Calculated properties

formula & system & method & remark & change in formation energy at -2% biaxial strain in the (001) plane in the most favourable orientation (charge -1, Fermi level at the valence band top) [meV] & change in formation energy at +2% biaxial strain in the (001) plane in the most favourable orientation (charge -1, Fermi level at the valence band top) [meV] \\
\hline
zinc-blende Si$_{0.5}$Ge$_{0.5}$ & $\mathrm{W_{Si}}$ defect, alloy with ordered site occupancies, energetically preferred defect structure taken separately for each charge & HSE06 & the same atoms are lower as another defect; the spin is unsure; a charge isn't stable at this strain; not checked against measurements & -74 & -321 \\